BrNO₂Rb₂ in Pmc2₁ by r²SCAN => ε_STH − ε_VBM 3.26 eV, STH binding energy 1.51 eV
parawollastonite (CaO₃Si) by r²SCAN => ε_STH − ε_VBM 2.63 eV, STH binding energy 1.19 eV
lithiowodginite (LiO₈Ta₃) by r²SCAN => ε_STH − ε_VBM 2.17 eV, STH binding energy 0.77 eV
GaCl2F in P-1 by r²SCAN+rVV10 => ε_STH − ε_VBM 2.03 eV, STH binding energy 0.71 eV
Cd₂(C₄H₃O₂N₂)₂(C₂O₄)·2H₂O in P2₁/c by r²SCAN+rVV10 => ε_STH − ε_VBM 1.36 eV, STH binding energy 0.64 eV
ordered Ca₂Ga₂AlO₇ in Cm by r²SCAN => ε_STH − ε_VBM 3.01 eV, STH binding energy 1.49 eV
pure-silica zeolite A (O₂Si) by r²SCAN => ε_STH − ε_VBM 2.00 eV, STH binding energy 0.70 eV
Rb4NaVWO4F8 in Cm by r²SCAN+rVV10 => ε_STH − ε_VBM 2.51 eV, STH binding energy 1.05 eV
RbCa₂Mo₂O₈(OH)·H₂O in P1 by r²SCAN => ε_STH − ε_VBM 3.27 eV, STH binding energy 1.50 eV, energy level above the VBM of a hole self-trapped on O 3.27 eV
β-Mg₂O₄Si by r²SCAN => ε_STH − ε_VBM 2.51 eV, STH binding energy 1.04 eV
BiCaO₆SrTa in R3 by r²SCAN => ε_STH − ε_VBM 1.30 eV, STH binding energy 0.45 eV
Al₃F₁₁ in I4₁/amd by r²SCAN => ε_STH − ε_VBM 1.91 eV, STH binding energy 0.91 eV